Crystal, Space group, Case, Method, Remark, Result
the reaction CH3CH(CH3)OH* → CH3C(CH3)OH* + H* on Ru(0001) precovered with 1.3 PhEt per nm², -, "1.59 nm² cell, PhEt: ethylbenzene", RPBE//rev-vdW-DF2, "the reactant is unbound in this method, so this means little", transition-state energy relative to the adsorbed reactant 1.12 eV
amorphous ternary oxide containing indium and zinc in a mole ratio of 1 to 2, -, "Zn atom (bonded to 4 O; 3.59 Å from the defect) at an O vacancy holding two H (charge +2; as one H on metal and a hydroxyl; the missing O was bonded to 2 In and 1 Zn; nearest metals Zn at 1.9 Å, In at 2.0 Å, In at 2.0 Å, In at 3.2 Å and Zn at 3.9 Å)", r2SCAN, "not checked against measurements; a learned potential made the glass; without the cell's charged background, about 0.2 eV higher per unit of positive charge; with the core hole its sign may differ", "Zn 1s binding energy shift in the initial-state approximation, relative to the Zn mean in the pristine film 0.31 eV; initial-state zinc 1s core-electron binding energy minus that of the same atom without the defect 0.28 eV"
non-crystalline In–Ga–Zn oxide with [In]:[Ga]:[Zn] = 3:2:1, -, "O atom (neighbours Ga at 1.91 Å (which has 5 O), In at 2.08 Å (5 O), In at 2.12 Å (6 O)), melt-quench model no. 3, without defects, 1 eV smearing, energy calibration from the experimental ZnO peak position", LAK with a full core hole on r2SCAN geometries, such values missed their lab check; a learned potential made the glass, "O K-edge absorption onset at a cross section of 0.25 Mb 531.62 eV; intensity-weighted mean energy of the O K-edge absorption (528–548 eV) 538.70 eV; position of the 1st of 3 absorption peaks at the O K edge 533.6 eV; position of the 2nd of 3 oxygen K-edge absorption peaks 539.6 eV; E_peak (O K-edge absorption, peak 3 of 3) 546.5 eV"
wurtzite CdS, P63mc, Pt on Cd's site, r2SCAN+rVV10, -, "shortest Pt–S bond length, q = 0 2.38 Å; off-centre displacement of the Pt atom at charge 0 0.33 Å; shortest Pt–S bond length, q = -1 2.29 Å; off-centre displacement of the Pt atom at charge -1 0.87 Å"
"Zn:ZrO₂ in the antipolar Pbca phase, 3.12 cation% Zn, with compensating V_O on 1.56% of O sites", -, "in-plane cell vectors of the polar phase's (111) plane scaled by 0% biaxial strain, own orientation of lowest energy, one special quasi-random Zr₃₁ZnO₆₃ cell", r2SCAN+rVV10, not checked against measurements, smallest of the three pseudocubic lattice parameters 5.043 Å; intermediate pseudo-cubic cell parameter 5.094 Å; pseudocubic long-axis length 5.265 Å
interstitial H near the interface of amorphous HfO2 on amorphous Al2O3, -, "2.7 Å into the amorphous HfO2 from interface 1, bonded to 1 O at charge +1, bonded to 2 Hf at charge -1, Fermi level at the VBM of amorphous HfO2, against H2 molecules", HSE06, one site in one model; not checked against measurements, "ΔE_f, charge state -1 4.07 eV"
adsorbate-free Al (111) facet, -, "C atom (in CH3; bonded to 3 H, and to Al of the surface) of the adsorbed product of the step Pt(MeCp)Me3 → Pt(MeCp)Me2* + Me*, areal coverage of 0.91 per square nanometer", RPBE ΔSCF on r2SCAN+rVV10 geometries, not checked against measurements; the product may have lower forms, "core-level C 1s binding-energy shift (relative to C bonded to 3 H and C in gaseous Pt(MeCp)Me3, after adding the adsorbate-free surface's work function) -3.63 eV"
vapor-phase conversion of SiF₄ and TiCl₄ into SiClF₃ and TiCl₃F by exchange of ligands, -, -, transition-state theory with Eckart tunneling on PBE0-D3(BJ)//ωB97X-D3(BJ), not checked against measurements, base-10 logarithm of the limiting high-pressure rate constant k_∞ in cm³ molecule⁻¹ s⁻¹ at 100 °C -27.1; base-10 logarithm of the limiting high-pressure rate constant k_∞ in cm³ molecule⁻¹ s⁻¹ at 200 °C -24.3; base-10 logarithm of the limiting high-pressure rate constant k_∞ in cm³ molecule⁻¹ s⁻¹ at 300 °C -22.5; base-10 logarithm of the limiting high-pressure rate constant k_∞ in cm³ molecule⁻¹ s⁻¹ at 400 °C -21.2
"Sr:Hf₀.₅Zr₀.₅O₂ in the antipolar Pbca phase, 6.25 cation% Sr, with compensating V_O on 3.12% of O sites", -, "in-plane cell vectors of the polar phase's (111) plane scaled by +2% biaxial strain, own orientation of lowest energy, one special quasi-random Hf₁₅Zr₁₅Sr₂O₆₂ cell", HSE06 on r2SCAN+rVV10 geometries, not checked against measurements, computed band gap E_g (counting any defect levels) 5.45 eV
Al₃Sc, Pm-3m, "L12 structure, confined uniaxial strain perpendicular to (110), laterally clamped cell", r2SCAN, -, separation of the aluminum–scandium neighbours most extended by the load at 0% applied tensile strain 2.887 Å; separation of the aluminum–scandium neighbours most extended by the load at 1.2% applied tensile strain 2.922 Å; separation of the aluminum–scandium neighbours most extended by the load at 3% applied tensile strain 2.974 Å; separation of the aluminum–scandium neighbours most extended by the load at 6% applied tensile strain 3.060 Å; separation of the aluminum–scandium neighbours most extended by the load at 9% applied tensile strain 3.147 Å; separation of the aluminum–scandium neighbours most extended by the load at 12% applied tensile strain 3.233 Å
the gas-phase dissociation RuH(hfac)(CO)2⁻ → RuH(CO)2 + hfac⁻, -, hfac: hexafluoroacetylacetonato, ωB97M-V//ωB97X-D3(BJ), not checked against measurements, E_diss at 0 K 2.50 eV
Si, Fd-3m, "W substituting for Si at an undissociated screw dislocation, Burgers vector 1/2⟨110⟩, line along ⟨110⟩, core structure: glide set, reconstructed with a double period, one defect per 15.4 Å of line", HSE06 on r2SCAN geometries, not checked against measurements, "stable q (core site, E_F − E_V = E_g/2) 0.00 e; thermodynamically stable defect charge state in bulk, midgap Fermi level 0.00 e; 0/-1 charge-state transition energy at the dislocation core, referenced to the bulk valence band edge 0.91 eV; bulk defect level (0/-1) above E_v 1.11 eV"
amorphous Ga-Zn oxide (Ga:Zn = 5:1), -, "Ga atom (neighbours O at 1.82, 1.83 and 1.84 Å; nearest metal Ga at 2.80 Å; 1.68 Å from the defect) at an O vacancy with one H 2.5 Å away (charge 0; as H on metal; the missing O was bonded to 2 Ga and 1 Zn; the metals nearest to the vacant site are Ga at 1.7 Å, Ga at 1.8 Å, Zn at 2.4 Å, Ga at 2.9 Å and Ga at 3.1 Å)", r2SCAN, a learned potential made the glass; this form is never the stable one in HSE06, spin-up minus spin-down s-electron count in the atomic PAW sphere 0.029 electrons; p-orbital spin population in the atom's PAW sphere 0.069 electrons; atomic d spin population ρ_d within the PAW radius 0.021 electrons
amorphous ternary oxide containing indium and zinc in a mole ratio of 2 to 1, -, "O atom (bonded to 4 In; 3.41 Å from the defect) at interstitial H (charge +1; as a hydroxyl; nearest metals Zn at 2.4 Å, In at 2.8 Å, In at 2.8 Å, In at 2.9 Å and In at 3.2 Å)", r2SCAN, "not checked against measurements; a learned potential made the glass; without the cell's charged background, about 0.2 eV higher per unit of positive charge; with the core hole its sign may differ", "O 1s binding energy shift in the initial-state approximation, relative to the O mean in the pristine film 0.36 eV; initial-state oxygen 1s core-electron binding energy minus that of the same atom without the defect 0.03 eV"
tetragonal rutile O₂Sn, -, "Cuᵢ center, q = +2, 1 unpaired spin", PBEsol, -, smallest eigenvalue of the on-site force-constant matrix of Cu 4.4 eV/Å²; on-site force constant of Cu along the intermediate principal axis 10.4 eV/Å²; largest eigenvalue of the on-site force-constant matrix of Cu 33.1 eV/Å²
amorphous SiOₓ with x = 1.5 (modelled as Si44O66), -, "reaction Si-O + HCl → Si-Cl + H-O of one molecule with one Si-O bond, at one 1.66 Å bond picked for a low transition state, with the attacked Si bonded to 3 O and 1 Si, and the leaving O to 2 Si at an angle of 121° to the bond", transition-state theory on r2SCAN+rVV10, "not checked against measurements; the glass is a bond-switching model; may be several orders of magnitude too high; rough, as the saddle's unstable mode wasn't resolved; a higher saddle may lie on the way; no tunnelling or back reaction", "log10 of the reaction rate constant k in s⁻¹ at 25 °C, starting from the molecular precursor state beside the bond 2.4; log10 per-bond rate (s⁻¹, equilibrated with 1 bar of gas, 25 °C) -4.0"
Ni(111) (clean surface), -, "ordered monolayer of the amine C12H27N (R-NH2 → RNH2*, R = dodecyl), 5.5 × 10¹⁴ molecules/cm², 2 per cell", rev-vdW-DF2, this kind of calculation missed its lab check; such tilts were far too large, avg. tail tilt vs. surface normal 21 deg
"bare θ-TaN(0001), Ta termination", -, "ordered monolayer of the amine C12H27N (R-NH2 → RNH2*, R = dodecyl), 4.48 × 10¹⁴ molecules/cm², 1 per cell", r2SCAN+rVV10 on rev-vdW-DF2 geometries, not checked against measurements, work function of the bare surface 5.25 eV
monoclinic O₂Zr, -, "(C_O + Ti_Zr) complex, +2 charge state, on the oxygen site with 3 zirconium neighbors between 2.05 and 2.16 Å", r2SCAN, "such values missed their lab check, which had only other elements", Zr 3d E_B(defective) − E_B(pristine) in the initial-state picture for an atom 2.8 Å from the defect centre 0.48 eV; Zr 3d E_B(defective) − E_B(pristine) in the initial-state picture for an atom 2.9 Å from the defect centre 0.17 eV; Zr 3d E_B(defective) − E_B(pristine) in the initial-state picture for an atom 3.3 Å from the defect centre 0.61 eV; Zr 3d E_B(defective) − E_B(pristine) in the initial-state picture for an atom 3.4 Å from the defect centre 0.60 eV; Zr 3d E_B(defective) − E_B(pristine) in the initial-state picture for an atom 4.1 Å from the defect centre 0.65 eV
Ta, Im-3m, "Ta-site V at an edge dislocation with b ∥ ⟨100⟩, b = ⟨100⟩, ξ ∥ ⟨011⟩, (011) glide plane, defect repeated periodically every 9.3 Å along the line", PBEsol, the same calculation in r2SCAN missed its lab check, "defect–dislocation binding energy, positive for attraction 1.01 eV"
cyclo[C(CHCH₂)CCCHCH]* ⟶ cyclo[C(CHCH)CCCHCH]* + H* on NiAl(100) with Al termination, -, -, optB88-vdW//rev-vdW-DF2, the same calculation in rev-vdW-DF2 missed its lab check, transition-state energy relative to the adsorbed reactant 0.66 eV
gas-phase reaction Sc(OAc)₃⁻ → Sc(OAc)₂⁻ + OAc, -, -, ωB97M-V//ωB97X-D3(BJ), not checked against measurements; the ion is at best metastable, E_diss at 0 K 5.48 eV
the aqueous equilibrium [Fe(C3H4N2)2(H2O)4]³⁺ ⇌ [Fe(C3H4N2)2(OH)(H2O)3]²⁺ + H⁺, -, "ligand, in any protonation state: pyrazole", r2SCAN-D4/SMD//B3LYP-D4 with 12 explicit outer waters, the same calculation in ωB97M-V/SMD missed its lab check; the method's mean absolute error on like measurements is 2.6 log units, pKa value at 25 °C -0.1
MoP, P-6m2, "WC prototype, [0001] tensile loading, all other stresses zero", r2SCAN, not checked against measurements; approximate; only a few wavevectors were tested, soft-phonon-limited theoretical strength (true stress) 37.1 GPa; tensile engineering strain at first instability 15.3 %
interstitial H near the interface of Al2O3 on Si(001), -, "6.3 Å into the amorphous Al2O3 from interface 1, the upper (001) face of Si against Al2O3, bonded to 1 O at charge +1, bonded to 2 Al at charge -1, Fermi level at the VBM of Si, against H2 molecules", r2SCAN, one site in one model; its depth differs with its charge; not checked against measurements, "ΔE_f, charge state -1 1.26 eV"
adsorbate-free wurtzite-type ZnO(10-10), -, "surface O atom (bonded to 3 Zn, and to Al of the adsorbate; 0.1 Å above the adsorbate-free surface's top heavy atom; O-Zn 2.00 to 2.12 Å, O-adsorbate Al 1.81 Å) beside the adsorbed product of the step AlMe2(OiPr) → AlMe(OiPr)* + Me*, areal coverage of 0.75 per square nanometer", r2SCAN ΔSCF on r2SCAN+rVV10 geometries, "its lab check passed, but had no case like this; the product may have lower forms", "O 1s binding energy (referenced to the vacuum level of the adsorbate-free surface, calibrated to one measured line) 535.62 eV; O 1s CLS relative to the substrate component 0.16 eV; initial-state part of BE(O 1s) − BE(substrate O 1s) -0.14 eV; final-state term of ΔE_B(O 1s) relative to the substrate peak 0.30 eV"
MoN, Pnma, Ga on Mo's site, r2SCAN, "not checked against measurements; the perfect host can distort, which makes this less sure", "Ga impurity formation energy, referenced to bulk Ga and bulk Mo 1.99 eV"
4H-CSi, P6₃mc, "(B_C + S_C) complex, 4H polytype, charge 0, C1 but nearly Cs symmetry, atom: the defect's B, with 4 Si as neighbours", r2SCAN, -, largest eigenvalue of the on-site force-constant matrix (all other atoms held fixed) 30.0 eV/Å²; on-site force constant along the intermediate principal axis (all other atoms fixed) 27.3 eV/Å²; smallest eigenvalue of the on-site force-constant matrix with all other atoms held fixed 24.5 eV/Å²
tetragonal O₃SrTi, -, "Tc_Ti center, charge 0, spin 3/2, about C1 symmetry, nucleus: Tc with 6 O at 1.97 to 2.00 Å, part of the defect and with the most spin", DD-PBE0 on HSE06 geometries, "not checked against measurements; some of the distortion may be the host's own; the sign means little, as η is near 1", C_Q(⁹⁹Tc) 1.01 MHz
the product complex of the gas-phase protolysis W((CH3)3CN)2(N(CH3)2)2 + CH3OH → W((CH3)3CN)2(N(CH3)2)(CH3O) + HN(CH3)2, -, singlet, ωB97M-V//ωB97X-D3(BJ), not checked against measurements, ΔH(298 K) relative to separated reactants -73.9 kJ/mol
In–O bond cleavage in In(OH)₂(H₂O)-OIn(OH)₂(H₂O) (a cluster model of In₂O₃) by aqueous NH₂OH attacking through its O atom, -, "extra explicit H2O: 3, etchant: 1 mol/L, path: alternative to lowest found, mechanism: metal binds incoming group first", ωB97M-V/C-PCM//B3LYP-D4, "this method missed its lab check; the metal has fewer neighbors than in many solids, so may react far more easily than its film; the metal may hold too few waters; ωB97M-V's barriers on metals are below measured ones; forms with a further bridge, which can be much lower, were left out", Gibbs free energy of activation ΔG‡ at 25 °C for the greatest climb from the reactants or any previously reached minimum 53.4 kJ/mol
Pd at the Ir(111)/TiN(111) coincidence interface with Ti-terminated TiN, -, "areal solute density 1/1.02 nm⁻², commensurate 16:13 surface cells, θ = 13.9°, ε(TiN) = 0.8%, 0.8%", r2SCAN, "this method missed its lab check; an idealized interface, with no sites tried inside the TiN; the conductor would break within itself first", "Rice-Wang strengthening energy per solute atom (positive = strengthening, negative = embrittling), solute remaining on the Ir surface -0.31 eV; change in work of separation per unit area (solute on the Ir fracture surface) -0.05 J/m²"